HSE06 ΔSCF on r2SCAN geometries run on a-GaZnO (Ga:Zn = 1:5), Zn atom (neighbours O at 1.91, 2.01 and 2.13 Å; H at 1.63 Å; nearest metal Zn at 2.69 Å; 1.63 Å from the defect) at an O vacancy holding one H (charge -1; as H on metal; the missing O was bonded to 1 Ga and 2 Zn; nearest metals Ga at 1.5 Å, Zn at 1.5 Å, Zn at 1.9 Å, Zn at 3.1 Å and Zn at 3.2 Å) (remark: not checked against measurements; a learned potential made the glass; it may ionize in a larger cell; metals trap two of the electrons, and in HSE06 such forms are almost never as stable as charge +1; without the cell's charged background, about 0.2 eV higher per unit of positive charge) finished: zinc 2p core-level binding energy minus its mean value in the film without defects = -0.50 eV
HSE06 ΔSCF on r2SCAN geometries run on zinc blende ZnS (space group F4̄3m), zinc divacancy, charge -2, atom: Zn with 3 S at 2.25 to 2.28 Å, 4.1 Å from the defect (remark: such values missed their lab check, which had only other elements) finished: ΔE_B(Zn 2p) relative to the perfect crystal = 0.25 eV
HSE06 ΔSCF on r2SCAN geometries run on a-GaZnO (Ga:Zn = 1:2), Zn atom (with a share of the trapped electrons; neighbours O at 1.94, 1.98 and 2.00 Å; nearest metal Zn at 2.50 Å; 1.76 Å from the defect) at an O vacancy with one H 3.9 Å away (charge -1; as H on metal; the missing O was bonded to 4 Zn; the metals nearest to the vacant site are Zn at 1.6 Å, Zn at 1.8 Å, Zn at 1.9 Å, Zn at 2.1 Å and Zn at 2.9 Å) (remark: not checked against measurements; a learned potential made the glass; it may ionize in a larger cell; metals trap two of the electrons, and in HSE06 such forms are almost never as stable as charge +1; without the cell's charged background, about 0.2 eV higher per unit of positive charge) finished: zinc 2p core-level binding energy minus its mean value in the film without defects = -0.71 eV